crystal & case & functional & remark & result \\
\hline
aqueous oxidation of the Si-Si bond of SiF3-SiF3 (a cluster model of silicon) by peracetic acid & microsolvated by 3 additional H2O, c(etchant) = 1 mol/L, oxidation in multiple steps & PBE0-D3(BJ)/SMD//B3LYP-D4 & this method missed its lab check; in ωB97M-V/SMD it lies below a neighboring minimum, so is no barrier from that side & G(TS3, H transfer) − G(isolated reactants) at 25 °C 0.5 kJ mol⁻¹ \\
amorphous multicomponent oxide with In, Ga and Zn cations in a mole ratio of 1:3:2 & Zn atom (bonded to 4 O at 1.97 to 2.19 Å), undefected host, quenched structure no. 8 & LAK on r2SCAN geometries & such values missed their lab check; a learned potential made the glass & zinc-67 quadrupolar coupling C_Q 25.2 MHz \\
decomposition of surface-bound (CH3)2NNH2 to surface-bound CH3N(CH2)NH2 and H on Ru(0001) with 9.8 coadsorbed CO per nm² & slab cell with a surface area of 1.02 nm² & harmonic transition-state theory on optB88-vdW//rev-vdW-DF2 & the same calculation in rev-vdW-DF2 missed its lab check on clean surfaces' barriers; the layer rearranges into a higher form than its reference, and a lower one may exist; may be too fast, as any rise to the separated fragments isn't counted & lg(k_fwd/s⁻¹) at 200 °C 5.9; lg(k_fwd/s⁻¹) at 300 °C 7.1; lg(k_fwd/s⁻¹) at 400 °C 8.0 \\
one Pb atom on free-standing monolayer 1H-MoSe2 with two neighbouring empty Se columns & where it lands & r2SCAN+rVV10 & - & Bader charge of Pb 0.52 e; Hirshfeld spin moment of Pb 0.00 Bohr magnetons; total magnetic moment 0.0 Bohr magnetons; nearest-neighbour Pb–Mo distance 2.91 Å \\